Computed values

alpha-quartz silicon(IV) oxide, N_O–As_Si, charge +1, C1 symmetry, atom: the defect's N, with 1 Si and 1 As as neighbours
functional: r2SCAN
Si-N-As angle: 129 degrees